(01-12)-oriented Ni2Ga2Ge surface (space group P-3m1, No. 164), no spin / r²SCAN / work function Φ 4.77 eV
(110)-oriented Ti4MnRu3 surface (space group P4/mmm, No. 123) / r²SCAN / work function Φ 4.51 eV
Ti4GaN2 (space group P63/mmc), (20-21) surface / r²SCAN / work function Φ 3.89 eV
(100)-oriented Sr7Pb3N2 surface (space group Cmmm, No. 65) / r²SCAN / work function Φ 2.73 eV